Relaxed structures from a DFT study of the step Cu(acac)2 → Cu(acac)* + acac* on bare Ru(0001)

They can include metastable forms, forms that only their symmetry keeps from distorting, and reference structures, such as a clean host or a free molecule. Many lattices were held, and may come from another functional. Learned potentials proposed many of the starting structures, and made any amorphous part.

A slab (10 C, 1 Cu, 14 H, 4 O and 64 Ru atoms), relaxed in r2SCAN+rVV10 with the first 32 atoms held:
93
Lattice="10.788 0 0 -5.394 9.3427 0 0 0 21" pbc="T T F"
Ru 0 1.557 4.75
Ru 2.697 1.557 4.75
Ru 5.394 1.557 4.75
Ru 8.091 1.557 4.75
Ru -1.348 3.893 4.75
Ru 1.348 3.893 4.75
Ru 4.045 3.893 4.75
Ru 6.743 3.893 4.75
Ru -2.697 6.228 4.75
Ru 0 6.228 4.75
Ru 2.697 6.228 4.75
Ru 5.394 6.228 4.75
Ru -4.045 8.564 4.75
Ru -1.348 8.564 4.75
Ru 1.348 8.564 4.75
Ru 4.045 8.564 4.75
Ru 1.348 0.779 6.876
Ru 4.045 0.779 6.876
Ru 6.743 0.779 6.876
Ru 9.44 0.779 6.876
Ru 0 3.114 6.876
Ru 2.697 3.114 6.876
Ru 5.394 3.114 6.876
Ru 8.091 3.114 6.876
Ru -1.348 5.45 6.876
Ru 1.348 5.45 6.876
Ru 4.045 5.45 6.876
Ru 6.743 5.45 6.876
Ru -2.697 7.786 6.876
Ru 0 7.786 6.876
Ru 2.697 7.786 6.876
Ru 5.394 7.786 6.876
Ru 2.698 1.549 9.016
Ru 0.009 1.556 9.001
Ru 5.393 1.558 8.997
Ru 8.095 1.561 9.008
Ru -1.339 3.888 9.006
Ru 1.359 3.879 8.997
Ru 4.052 3.886 8.995
Ru 6.747 3.882 9.01
Ru -2.694 6.234 9.006
Ru 0.003 6.229 8.99
Ru 2.697 6.225 8.998
Ru 5.395 6.232 9.005
Ru -4.027 8.556 9.027
Ru -1.348 8.555 9.011
Ru 1.357 8.572 8.985
Ru 4.06 8.563 8.982
Ru 4.071 0.794 11.026
Ru 6.759 0.797 11.038
Ru 9.397 0.758 11.023
Ru 5.405 3.098 11.04
Ru 8.078 3.075 11.036
Ru -1.342 5.458 11.037
Ru 1.365 5.461 11.02
Ru 4.047 5.463 11.038
Ru 2.729 7.827 11.038
Ru 5.354 7.775 11.037
Ru 1.327 0.754 11.062
Ru 0.002 3.149 11.078
Ru 2.737 3.105 11.117
Ru 6.698 5.433 11.061
Ru 0.043 7.797 11.061
Ru -2.697 7.812 11.176
Cu 2.693 6.4 13.027
H 1.033 0.316 13.091
H 6.658 4.987 13.059
O -1.476 5.631 13.068
O 0.211 3.464 13.157
C -2.483 6.461 13.157
O 0.053 8.044 13.184
C 1.094 2.541 13.268
C 2.525 2.786 13.374
C -2.307 7.89 13.394
H 3.094 1.872 13.544
H -0.459 1.111 13.677
C 0.631 1.168 13.698
C 7.033 5.849 13.679
H 6.222 6.563 13.83
C -1.001 8.353 13.788
H 5.113 3.09 13.947
H -3.124 8.332 13.954
C 3.108 3.907 14.052
O 2.521 4.997 14.298
C 4.489 3.699 14.612
H 7.282 5.344 14.623
H 1.002 0.964 14.712
H 4.961 4.661 14.801
H 5.333 0.575 14.897
C -0.85 9.176 15.035
H 3.61 0.314 15.33
H 4.398 3.168 15.568
H -0.541 8.508 15.848

A slab (10 C, 1 Cu, 14 H, 4 O and 64 Ru atoms), relaxed in rev-vdW-DF2 with the first 32 atoms held:
93
Lattice="10.788 0 0 -5.394 9.3427 0 0 0 21" pbc="T T F"
Ru 0 1.557 4.75
Ru 2.697 1.557 4.75
Ru 5.394 1.557 4.75
Ru 8.091 1.557 4.75
Ru -1.348 3.893 4.75
Ru 1.348 3.893 4.75
Ru 4.045 3.893 4.75
Ru 6.743 3.893 4.75
Ru -2.697 6.228 4.75
Ru 0 6.228 4.75
Ru 2.697 6.228 4.75
Ru 5.394 6.228 4.75
Ru -4.045 8.564 4.75
Ru -1.348 8.564 4.75
Ru 1.348 8.564 4.75
Ru 4.045 8.564 4.75
Ru 1.348 0.779 6.876
Ru 4.045 0.779 6.876
Ru 6.743 0.779 6.876
Ru 9.44 0.779 6.876
Ru 0 3.114 6.876
Ru 2.697 3.114 6.876
Ru 5.394 3.114 6.876
Ru 8.091 3.114 6.876
Ru -1.348 5.45 6.876
Ru 1.348 5.45 6.876
Ru 4.045 5.45 6.876
Ru 6.743 5.45 6.876
Ru -2.697 7.786 6.876
Ru 0 7.786 6.876
Ru 2.697 7.786 6.876
Ru 5.394 7.786 6.876
Ru 2.701 1.547 8.998
Ru 0.006 1.569 9.019
Ru 5.395 1.553 9.003
Ru 8.096 1.566 9.01
Ru -1.343 3.887 8.993
Ru 1.352 3.886 9.002
Ru 4.057 3.884 8.992
Ru 6.748 3.885 9.012
Ru -2.696 6.231 8.998
Ru 0.008 6.224 9.01
Ru 2.694 6.233 9.01
Ru 5.395 6.23 9.002
Ru -4.033 8.562 9.026
Ru -1.348 8.553 9.008
Ru 1.356 8.569 8.992
Ru 4.049 8.564 9.005
Ru 1.318 0.763 11.048
Ru 4.067 0.782 11.04
Ru 5.421 3.105 11.049
Ru 6.693 5.431 11.048
Ru 4.06 5.453 11.041
Ru 6.758 0.794 11.058
Ru 9.429 0.768 11.062
Ru 2.751 3.081 11.101
Ru 8.078 3.08 11.057
Ru 1.356 5.416 11.099
Ru -1.398 5.472 11.056
Ru 0.03 7.804 11.084
Ru 2.713 7.82 11.059
Ru 5.358 7.805 11.06
Ru 0.045 3.12 11.177
Ru -2.729 7.816 11.202
O 0.49 4.399 12.861
O -1.79 5.748 13.053
Cu 2.818 6.35 13.059
C -2.716 6.709 13.134
O 0.048 7.957 13.208
C 2.356 2.89 13.297
C 0.906 3.189 13.256
H 6.345 5.38 13.327
C -2.325 8.134 13.34
H 2.543 1.826 13.51
C 6.8 6.266 13.831
C -0.978 8.315 13.846
H 4.849 2.2 13.917
H 6.036 7.059 13.882
H -3.092 8.703 13.882
C 3.296 3.722 14.02
H -1.044 2.727 14.071
H 0.177 1.432 14.291
C 0.016 2.522 14.281
O 3.129 4.945 14.329
C 4.542 3.052 14.547
H 5.367 3.775 14.615
H 7.064 5.93 14.855
H 0.268 2.925 15.284
C -0.781 8.787 15.26
H 0.193 9.286 15.367
H 3.799 0.108 15.587
H 4.333 2.681 15.568
H -0.786 7.899 15.919

A slab (10 C, 1 Cu, 14 H, 4 O and 64 Ru atoms), relaxed in PBEsol with the first 32 atoms held:
93
Lattice="10.788 0 0 -5.394 9.3427 0 0 0 21" pbc="T T F"
Ru 0 1.557 4.75
Ru 2.697 1.557 4.75
Ru 5.394 1.557 4.75
Ru 8.091 1.557 4.75
Ru -1.348 3.893 4.75
Ru 1.348 3.893 4.75
Ru 4.045 3.893 4.75
Ru 6.743 3.893 4.75
Ru -2.697 6.228 4.75
Ru 0 6.228 4.75
Ru 2.697 6.228 4.75
Ru 5.394 6.228 4.75
Ru -4.045 8.564 4.75
Ru -1.348 8.564 4.75
Ru 1.348 8.564 4.75
Ru 4.045 8.564 4.75
Ru 1.348 0.779 6.876
Ru 4.045 0.779 6.876
Ru 6.743 0.779 6.876
Ru 9.44 0.779 6.876
Ru 0 3.114 6.876
Ru 2.697 3.114 6.876
Ru 5.394 3.114 6.876
Ru 8.091 3.114 6.876
Ru -1.348 5.45 6.876
Ru 1.348 5.45 6.876
Ru 4.045 5.45 6.876
Ru 6.743 5.45 6.876
Ru -2.697 7.786 6.876
Ru 0 7.786 6.876
Ru 2.697 7.786 6.876
Ru 5.394 7.786 6.876
Ru 0.005 1.558 8.981
Ru 2.698 1.551 8.996
Ru 5.393 1.558 8.976
Ru 8.094 1.557 8.986
Ru -1.344 3.891 8.981
Ru 1.357 3.88 8.973
Ru 4.057 3.889 8.972
Ru 6.746 3.88 8.987
Ru -2.694 6.236 8.988
Ru 0.004 6.231 8.971
Ru 2.696 6.224 8.977
Ru 5.395 6.237 8.984
Ru -4.033 8.562 9.002
Ru -1.35 8.558 8.995
Ru 1.352 8.569 8.972
Ru 4.061 8.564 8.962
Ru 4.078 0.793 10.994
Ru 6.748 0.793 11.001
Ru 9.383 0.755 10.986
Ru -0.003 3.148 11.028
Ru 5.404 3.083 11.002
Ru 8.079 3.061 10.997
Ru -1.333 5.443 11.001
Ru 1.365 5.461 10.979
Ru 4.04 5.469 10.997
Ru 0.031 7.795 11.042
Ru 2.722 7.811 11.008
Ru 5.342 7.771 11.004
Ru 1.32 0.771 11.074
Ru 2.753 3.116 11.068
Ru 6.702 5.437 11.053
Ru -2.694 7.805 11.106
H 0.96 0.069 12.709
H 6.479 4.811 12.775
O -1.488 5.498 13.009
C -2.542 6.29 13.016
Cu 2.651 6.327 12.98
C 1.222 2.425 13.065
O 0.267 3.319 13.052
O -0.039 8.008 13.133
C 2.637 2.755 13.262
C -2.404 7.733 13.277
C 0.821 1.023 13.427
H 3.234 1.838 13.408
C 6.964 5.653 13.456
H -0.256 1.004 13.654
H 6.177 6.363 13.747
C -1.114 8.18 13.763
H -3.246 8.127 13.858
H 5.179 2.989 13.991
C 3.189 3.832 14.044
H 1.412 0.661 14.289
O 2.657 4.957 14.278
H 7.21 4.969 14.292
C 4.511 3.527 14.694
H 4.986 4.454 15.046
C -1.025 8.812 15.118
H -0.058 9.32 15.244
H 3.542 0.184 15.275
H 4.35 2.864 15.565
H -1.125 8.031 15.894
